Computed values

Within PBEsol+SOC, Br_Se in Cs₂NbSeCl₅ in I4mm, tetragonal (1-in-4 replacement) is found to have a net magnetic moment of the simulation cell (spin only) of 0.999 μ_B, a maximum local spin moment of 0.663 μ_B and a magnitude of the largest atomic orbital magnetic moment of 0.447 μ_B. P_Fe in rhombohedral bismuth ferrite (1-in-6 replacement) was studied in vdW-DF-C09 (remark: doubtful: the moment doesn't fit the electron count, so bands are partly filled on this k-mesh), where its net magnetic moment of the simulation cell (spin only) equals 3.437 μ_B and its maximum local spin moment equals 3.721 μ_B. Within r2SCAN, neutral V_Tl in Li₂TlAlSe₄ (lithium thallium aluminum selenide) in I4̄, tetragonal (supercell of 40 atoms) is found to have a net magnetic moment of the simulation cell (spin only) of 1 μ_B and a maximum local spin moment of 0.268 μ_B. Ag_Mg in MgCd₂HgS₄ (magnesium cadmium mercury sulfide) in I4̄2m, tetragonal (1-in-4 replacement) was studied in r2SCAN (remark: doubtful), where its net magnetic moment of the simulation cell (spin only) equals 0.333 μ_B and its maximum local spin moment equals 0.065 μ_B. Fe_B in boron nitride in F4̄3m, cubic (1-in-27 replacement) was studied in r2SCAN, where its net magnetic moment of the simulation cell (spin only) equals 5 μ_B and its maximum local spin moment equals 3.430 μ_B. Neutral V_O (6-fold site) in Ba₂LaNbO₆ (barium lanthanum niobium oxide) in I4/m, tetragonal (supercell of 40 atoms) was studied in DD-RSH-CAM (remark: doubtful), where its net magnetic moment of the simulation cell (spin only) equals 2 μ_B. Within optB86b-vdW+U, Se_Ge in orthorhombic copper germanate (doped with 25% selenium) (remark: not the ground state) is found to have a net magnetic moment of the simulation cell (spin only) of 4 μ_B and a maximum local spin moment of 0.782 μ_B. Within HSE12s, neutral Oᵢ in Ti₃CrTe₈ (titanium chromium telluride) in R3̄m, rhombohedral (supercell of 24 atoms) is found to have a net magnetic moment of the simulation cell (spin only) of 5.76 μ_B and a maximum local spin moment of 3.452 μ_B. Co_Ge in argutite (germanium dioxide) (1-in-16 replacement) was studied in r2SCAN+rVV10, where its net magnetic moment of the simulation cell (spin only) equals 3 μ_B and its maximum local spin moment equals 2.237 μ_B. Within optB88-vdW, a neutral Au vacancy in Na4AuCoO5 in Cmcm (44-atom cell) is found to have a net magnetic moment of the simulation cell (spin only) of 15 μ_B and a maximum local spin moment of 2.775 μ_B. Within PBEsol, neutral Vac_P in tavorite VPO₄F (supercell of 28 atoms) is found to have a net magnetic moment of the simulation cell (spin only) of 1 μ_B and a maximum local spin moment of 0.132 μ_B. Sn_Al in Rh2O3(II)-type alumina (1-in-16 replacement) was studied in BEEF-vdW (remark: doubtful: the cell isn't fully relaxed), where its net magnetic moment of the simulation cell (spin only) equals 0.924 μ_B and its maximum local spin moment equals 0.362 μ_B. Within r2SCAN+rVV10, Ni_Sn in Cu₂HgSnTe₄ (copper mercury tin telluride) in I4̄2m, tetragonal (1-in-4 replacement) (remark: doubtful: the moment doesn't fit the electron count, so bands are partly filled on this k-mesh) is found to have a net magnetic moment of the simulation cell (spin only) of 1.739 μ_B and a maximum local spin moment of 0.784 μ_B. Rh_Se in β-indium monoselenide (1-in-16 replacement) was studied in rVV10 (remark: doubtful: the moment doesn't fit the electron count, so bands are partly filled on this k-mesh), where its net magnetic moment of the simulation cell (spin only) equals 0.531 μ_B and its maximum local spin moment equals 0.069 μ_B. Within PBEsol, neutral S_Br in NaSO₂Br in P2₁/m, monoclinic (supercell of 30 atoms) is found to have a net magnetic moment of the simulation cell (spin only) of 1 μ_B and a maximum local spin moment of 0.160 μ_B. Within r2SCAN, S substituting for Br (site 2 of 2) in Fr5AuBr4 in Fmmm (1 in 12) is found to have a net magnetic moment of the simulation cell (spin only) of 1 μ_B. Within LDA, Pb_In in Mg₂In₃GaO₈ (magnesium indium gallium oxide) in R3̄m, rhombohedral (1-in-12 replacement) (remark: doubtful) is found to have a net magnetic moment of the simulation cell (spin only) of 0.481 μ_B and a maximum local spin moment of 0.105 μ_B. Vanadium substituting for Ta in tantalum dioxide in I4₁/a, tetragonal (1-in-8 replacement) was studied in TASK (remark: doubtful: the moment doesn't fit the electron count, so bands are partly filled on this k-mesh), where its net magnetic moment of the simulation cell (spin only) equals 3.528 μ_B and its maximum local spin moment equals 2.570 μ_B. P_Se (site 2 of 3) in Ba₆SSe₅ in C2/m, monoclinic (1-in-15 replacement) was studied in r2SCAN+D3(BJ)-ATM, where its net magnetic moment of the simulation cell (spin only) equals 1 μ_B and its maximum local spin moment equals 0.713 μ_B. Sc substituting for Bi in MgBi2O6 in P42/mnm (1 in 8) was studied in r2SCAN (remark: doubtful), where its net magnetic moment of the simulation cell (spin only) equals 1.954 μ_B. Within r2SCAN, neutral V_P in Al₃P₂Sb in Imm2, orthorhombic (supercell of 54 atoms) (remark: doubtful) is found to have a net magnetic moment of the simulation cell (spin only) of 0.250 μ_B and a maximum local spin moment of 0.036 μ_B. Within rVV10, Al_Pt in PtS₂O₈ in C2/m, monoclinic (1-in-4 replacement) is found to have a net magnetic moment of the simulation cell (spin only) of 0.996 μ_B and a maximum local spin moment of 0.197 μ_B. Within r2SCAN, Co substituting for Rh (site 2 of 2) in Ru3Rh in P-6m2 (11.1% Co) (remark: doubtful) is found to have a net magnetic moment of the simulation cell (spin only) of 1.448 μ_B. Within r2SCAN, Li_Mo in scheelite-type barium molybdate (1-in-8 replacement) is found to have a net magnetic moment of the simulation cell (spin only) of 5 μ_B and a maximum local spin moment of 1.050 μ_B. S_O (site 3 of 4) in TiVO₄ (titanium vanadium oxide) in P1̄, triclinic (1-in-24 replacement) was studied in r2SCAN, where its net magnetic moment of the simulation cell (spin only) equals 6 μ_B and its maximum local spin moment equals 0.784 μ_B. Within r2SCAN+D3(BJ)-ATM, Au_Mg in Li₂MgBr₄ (lithium magnesium bromide) in Cmmm, orthorhombic (1-in-8 replacement) is found to have a net magnetic moment of the simulation cell (spin only) of 1 μ_B and a maximum local spin moment of 0.400 μ_B. Neutral V_As in BaTiAs₂O₈ in P3̄, trigonal (supercell of 36 atoms) was studied in PBEsol, where its net magnetic moment of the simulation cell (spin only) equals 1 μ_B and its maximum local spin moment equals 0.301 μ_B. Within r2SCAN, neutral Cdᵢ in Cd₃SSe₂ in P6₃mc, hexagonal (supercell of 48 atoms) (remark: doubtful) is found to have a net magnetic moment of the simulation cell (spin only) of 0.222 μ_B and a maximum local spin moment of 0.067 μ_B. Within PBEsol, Co_Ni (site 2 of 3) in Ba₆Ni₅O₁₅ (barium nickel oxide) in R32, rhombohedral (1-in-5 replacement) is found to have a net magnetic moment of the simulation cell (spin only) of 3 μ_B and a maximum local spin moment of 1.610 μ_B. Within r2SCAN, neutral V_Fr in Fr₄TiSe₄ (francium titanium selenide) in I4̄2m, tetragonal (supercell of 36 atoms) is found to have a net magnetic moment of the simulation cell (spin only) of 0.982 μ_B and a maximum local spin moment of 0.119 μ_B. Vanadium substituting for Si (site 1 of 2) in silica in C2/c, monoclinic (doped with 4.17% vanadium) was studied in r2SCAN, where its net magnetic moment of the simulation cell (spin only) equals 1 μ_B and its maximum local spin moment equals 0.789 μ_B. Within r2SCAN, a neutral Fe vacancy (site 1 of 5) in Fe7Co in Pmmm (32-atom cell) (remark: doubtful) is found to have a net magnetic moment of the simulation cell (spin only) of 79.88 μ_B.